| crystal | space group | case | method | remark | E_surf [J m-2] | experiment |
|---|---|---|---|---|---|---|
| PtSbAs | Pbca, No. 61 | (100) surface | r2SCAN+rVV10 | - | 1.33 | - |
| Rb2ZnO2 | Ibam, No. 72 | (130) surface | r2SCAN+rVV10 | - | 0.47 | - |
| Sc6Ta2C7 | P4332 | (100) surface | DFT (r2SCAN) | - | 1.44 | - |
| Cs6Pb5InBr18 | P-1, No. 2 | (-111) surface | r2SCAN+rVV10 | perhaps lowered by a distortion | 0.29 | - |
| YSc2Ge6SbTe12 | C2/m, No. 12 | (110) surface | r2SCAN+rVV10 | - | 0.42 | - |
| Ga23Sn6IrO48 | P1 | (10-2) surface | DFT (r2SCAN) | - | 0.91 | - |
| TaNbC2 | P63/mmc | (10-12) surface | DFT (r2SCAN) | - | 2.39 | - |
| TiCo6Ge6 | P6/mmm | (11-20) surface | DFT (r2SCAN) | perhaps lowered by a distortion | 1.60 | - |
| TlCrGeSeS3 | P21/m, No. 11 | (001) surface | DFT (r2SCAN) | - | 0.07 | - |
| Nb3AsS6 | P63/mcm, No. 193 | (0001) surface | DFT (r2SCAN) | - | 0.10 | - |
| Ti3Co4Sb3 | Imm2, No. 44 | (011) surface | DFT (r2SCAN) | - | 1.72 | - |
| orthorhombic SiS2 | Ibam | (310) surface | r2SCAN+rVV10 | - | 0.12 | - |
| Ca3Fe2Te2O12 | I41/acd, No. 142 | (110) surface | DFT (r2SCAN) | - | 0.99 | - |
| Hf5Sb4 | P63/mcm, No. 193 | (10-11) surface | DFT (r2SCAN) | - | 0.95 | - |
| Bi5Nb3O16 | P2, No. 3 | (001) surface | DFT (r2SCAN) | - | 0.72 | - |
| Zr8Sn15TcO47F | P1, No. 1 | (-111) surface | DFT (r2SCAN) | - | 1.19 | - |
| Fe2NiPt2Al | P2/m, No. 10 | (20-1) surface | DFT (r2SCAN) | - | 1.80 | - |
| EuZr3C2N2 | R-3m, No. 166 | (0001) surface | DFT (r2SCAN) | - | 1.78 | - |
| Ti15Sn4WO40 | P1 | (110) surface | DFT (r2SCAN) | may be polar | 1.03 | - |
| La5ON4 | I4/m, No. 87 | (310) surface | DFT (PBEsol) | - | 0.69 | - |
| GdBi6Ge5SbTe14 | Cm | (203) surface | r2SCAN+rVV10 | - | 0.44 | - |
| Na2Co5O10 | P-1, No. 2 | (01-1) surface | r2SCAN+U+rVV10 | - | 0.64 | - |
| orthorhombic HgO | - | (021) surface | r2SCAN+rVV10 | - | 0.49 | - |
| LiBaSrOsO6 | F-43m, No. 216 | (211) surface | DFT (r2SCAN) | - | 0.86 | - |
| Ag47SbS24 | Amm2, No. 38 | (001) surface | DFT (r2SCAN) | - | 0.26 | - |
| ZrWMn | Imma | (103) surface | DFT (r2SCAN) | - | 2.55 | - |
| Pd4Au3Bi | I4/mmm, No. 139 | (116) surface | r2SCAN+rVV10 | - | 1.37 | - |
| BaPdSe2 | Cmcm, No. 63 | (010) surface | DFT (r2SCAN) | - | 0.42 | - |
| Na | P42/mnm, No. 136 | (100) surface | DFT (r2SCAN) | - | 0.25 | Na (bcc, Im-3m): mean surface energy 0.273 J/m² (polycrystal, ultrasonic measurement) |
| Pd8Ge | I4/mmm | (411) surface | DFT (r2SCAN) | - | 1.51 | - |
| Co2MnN3 | Imm2 | (101) surface | DFT (r2SCAN) | - | 1.38 | - |
| BaSrMgWO6 | F-43m, No. 216 | (111) surface | DFT (r2SCAN) | - | 1.31 | - |